Simulation summary

amorphous ternary oxide containing gallium and zinc in a mole ratio of 5 to 1, H atom (neighbours Zn at 1.83 Å (which has 4 O); nearest O at 2.27 and 2.40 Å) with the most spin in its sphere at interstitial H (charge 0; as H on metal; nearest metals Zn at 1.8 Å, Zn at 2.3 Å, Ga at 2.5 Å, Ga at 2.9 Å and Ga at 3.1 Å)
functional: HSE06 on r²SCAN geometries
remark: a learned potential made the glass; this form is never the stable one in HSE06
¹H isotropic hyperfine coupling constant: 1200 MHz
¹H HFCC (smallest-magnitude principal component): 1196 MHz
middle eigenvalue of the ¹H hyperfine matrix (ordered by magnitude): 1200 MHz
largest-magnitude eigenvalue of the ¹H hyperfine matrix: 1203 MHz

amorphous In-Zn oxide (In:Zn = 1:2), In atom (neighbours O at 2.06, 2.13, 2.14, 2.19 and 2.20 Å; nearest metal Zn at 2.92 Å; 3.22 Å from the defect) at an O vacancy (charge +1; the missing O was bonded to 1 In and 3 Zn; nearest metals Zn at 1.7 Å, In at 1.8 Å, Zn at 2.2 Å, Zn at 2.7 Å and In at 3.2 Å)
functional: HSE06 on r²SCAN geometries
remark: a learned potential made the glass; it may ionize in a larger cell; this form is never the stable one in HSE06
atomic s spin population ρ_s in the PAW sphere: 0.006 electrons
p contribution to the atom's net spin in its projector augmented-wave (PAW) sphere: 0.003 electrons
d contribution to the atomic spin moment inside the PAW sphere: 0.000 electrons

pristine Cu(111), reaction Hf(MeCp)2Me(OMe) → Hf(MeCp)2(OMe)* + Me* (Hf(MeCp)2Me(OMe) = methoxo(methyl)bis(methylcyclopentadienyl)hafnium) at a full inhibitor layer of acetic acid (bound by AcOH → C2H3O2* + ½ H2; 6.7 per nm²), less one molecule per cell,, supercell area of 1.48 nm²
functional: r²SCAN+rVV10
remark: not checked against measurements; an unconfirmed saddle; the inhibitors move aside, over an unknown barrier
E_TS − E(separated reactants): 0.80 eV
barrier height measured from the adsorbed state: 1.57 eV
ΔE_TS = E_TS(with inhibitor) − E_TS(without inhibitor), best site on each surface: 1.43 eV

wet-etch step in which H₂SO₄ in water breaks the Ta-O bond of the Ta₂O₅ cluster model TaO(OH)₂-OTaO(OH)₂, 3 additional H2O treated explicitly, pre-associated etchant at 1 mol dm⁻³, initial addition of the new group to the metal as an alternative to the lowest route found
functional: ωB97M-V/SMD//B3LYP-D4
remark: this method missed its lab check; rough, as a constrained structure stands in for a saddle; the metal has fewer neighbors than in many solids, so may react far more easily than its film; the metal may hold too few waters; ωB97M-V's barriers on metals are below measured ones; forms with a further bridge, which can be much lower, were left out
Gibbs energy of activation at 25 °C taken as the largest increase from the reactants or any preceding minimum: 67.5 kJ mol⁻¹